Simulation summary

We ran DFT-r2SCAN on Zn6Au2Sr (P4/mmm) and found that its electrons per atom (filled shells, Au 5d) is 9.8, its band centre from the Fermi level (filled shells, Au 5d) is -4.84 eV, its electrons per atom (filled shells, Zn 3d) is 10 and its band centre from the Fermi level (filled shells, Zn 3d) is -7.74 eV. When BiFe6Y12 (Im-3) is calculated with DFT-r2SCAN, the electrons per atom (filled shells, Y 4d) is 2.1, the band centre from the Fermi level (filled shells, Y 4d) is -1.48 eV, the electrons per atom (filled shells, Fe 3d) is 6.8, the band centre from the Fermi level (filled shells, Fe 3d) is -2.20 eV, the electrons per atom (filled shells, Bi 6s) is 1.6 and the band centre from the Fermi level (filled shells, Bi 6s) is -11.37 eV. When Zn2Ir7Sr3 (R-3m) is calculated with DFT-r2SCAN, the net magnetic moment is 0.08 μB/atom. When Sc4CO3 (Pm-3m) is calculated with DFT-r2SCAN, the states at the Fermi level is 0.29 per eV per atom. When NpF3 (P63/mmc) is calculated with DFT-r2SCAN, the site moments (Np) is 3.50 μB. We ran r2SCAN+rVV10 on Bi5S8 (F-43m) and found that its electrons per atom (filled shells, Bi 6s) is 1.9, its band centre from the Fermi level (filled shells, Bi 6s) is -10.08 eV, its electrons per atom (filled shells, Bi 6p) is 2.2, its electrons per atom (filled shells, S 3p) is 4.6 and its band centre from the Fermi level (filled shells, S 3p) is -2.21 eV. When norbergite (Mg3SiO4F2) is calculated with DFT-r2SCAN, the nearest neighbours (Si–O) is 1.61 Å and the nearest neighbours (Mg–F) is 1.99 Å. When Al4In3AgSr2 (P-4m2) is calculated with DFT-r2SCAN, the permittivity at 633 nm (ε1) is 2.5 and the permittivity at 633 nm (ε2) is 29. We ran r2SCAN + spin-orbit coupling on Sc2S3O9 (P63/m) and found that its r2SCAN gap with the coupling is 3.84 eV. We ran DFT-r2SCAN on Ti2HfC3 (Immm) and found that its mean Bader charge (Hf) is 2.03 e, its mean Bader charge (Ti) is 1.80 e and its mean Bader charge (C) is -1.88 e. We ran DFT-HSE06 on Y3CmZr4O14 (R-3m) and found that its theoretical least direct gap is 4.19 eV and its theoretical band gap with spin-orbit coupling is 3.54 eV. We ran r2SCAN+rVV10 on Tl2K2RbCl5 (Immm) and found that its distance to the next valence band is 0.30 eV. When CsO3 (P21/c) is calculated with DFT-r2SCAN, the electron density of states mass is 12 m_e, the effective density of conduction states at 300 K is 1.1e+21 per cm³, the distance to the next conduction band of its spin is 0.00 eV, the hole mass is 20 m_e, the hole density of states mass is 13 m_e and the effective density of valence states at 300 K is 1.2e+21 per cm³. When AgSrPoF (P4/nmm) is calculated with DFT-r2SCAN, the field gradient Vzz (Sr) is 3.74 ×10²¹ V/m², the field gradient's asymmetry (Sr) is 0.00, the quadrupole coupling size (Sr) is 27.6 MHz, the highest NQR line (Sr) is 4.60 MHz, the field gradient Vzz (Ag) is -1.87 ×10²¹ V/m² and the field gradient's asymmetry (Ag) is 0.00. When C4H2CuN2O2 (C2/c) is calculated with r2SCAN+rVV10, the hole density of states mass is 13 m_e, the effective density of valence states at 300 K is 1.2e+21 per cm³ and the distance to the next valence band of its spin is 0.00 eV. When Hf3ScMg2N6 (C2/m) is calculated with DFT-r2SCAN, the permittivity at 633 nm (ε1) is 3.1 and the permittivity at 633 nm (ε2) is 0.39. We ran r2SCAN+rVV10 on KBaAs (P63/mmc) and found that its electrons per atom (filled shells, As 4p) is 4.9 and its band centre from the valence band top (filled shells, As 4p) is -1.29 eV. We ran r2SCAN+rVV10 on SnSrP (P4/nmm) and found that its shear modulus is 26.2 GPa, its Young's modulus is 66.3 GPa, its Poisson ratio is 0.27, its density is 4.65 g/cm³, its hydrostatic bulk modulus is 47.4 GPa and its universal anisotropy index is 2.1. We ran DFT-r2SCAN on CuNi7Fe4 (P-1) and found that its magnetisation is 1.45 T and its spin polarisation at Fermi level is -60 %. We ran r2SCAN+U shifted to the HSE06 gap on Fe6O7F5 (C2) and found that its theoretical onset above band gap is 0.37 eV, its onset of direct absorption at 10 per μm is 2.18 eV, its direct absorption at 589 nm is 0.00 per μm and its efficiency of an ideal solar cell 0.5 μm thick by direct absorption is 15.3 %. When GaAu2Ca (Pnma) is calculated with DFT-r2SCAN, the electrons per atom (filled shells, Au 5d) is 9.7, the band centre from the Fermi level (filled shells, Au 5d) is -4.98 eV, the electrons per atom (filled shells, Ga 4s) is 1.4, the band centre from the Fermi level (filled shells, Ga 4s) is -6.84 eV, the electrons per atom (filled shells, Ga 4p) is 2.8 and the band centre from the Fermi level (filled shells, Ga 4p) is -3.27 eV. When RuNiBi2O8 (Cmmm) is calculated with r2SCAN+U, the electrons per atom (filled shells, Bi 6s) is 1.1, the band centre from the valence band top (filled shells, Bi 6s) is -9.82 eV, the electrons per atom (filled shells, Bi 6p) is 1.1, the band centre from the valence band top (filled shells, Bi 6p) is -5.33 eV, the electrons per atom (filled shells, Ni 3d) is 8.1 and the band centre from the valence band top (filled shells, Ni 3d) is -3.30 eV. We ran DFT-r2SCAN on SnPd2Mg (Fm-3m) and found that its bulk modulus is 127 GPa. When InRuY (P-62m) is calculated with DFT-r2SCAN, the elastic constant (C11) is 138 GPa, the elastic constant (C12) is 92.8 GPa, the elastic constant (C13) is 101 GPa, the elastic constant (C33) is 111 GPa and the elastic constant (C44) is 50.6 GPa.